{"formula": "4H-SiC", "case": "substitutional Cd impurity at the Si site (CdSi), 4H polytype, charge +1, spin 3/2, on the hexagonal site of Si, about C3v symmetry, nucleus: Cd with 4 C at 2.17 to 2.18 Å, part of the defect, 2.17 Å from the atom with the most spin", "xc": "PBEsol on HSE06 geometries", "remark": "the isotropic part lacks core polarization", "isotropic hyperfine parameter a(¹¹¹Cd) [MHz]": 126, "anisotropic ¹¹¹Cd hyperfine coupling constant b (A∥ = a + 2b) [MHz]": 1.25}